Computed values

## Fe$_9$Co$_7$ (Pm$\bar{3}$m), (110) surface plane
r²SCAN results
γ$_{surf}$: 2.7 J/m2

## LiHg$_3$ (P6$_3$/mmc), (0001) surface plane
PBEsol results
work function: 4.0 eV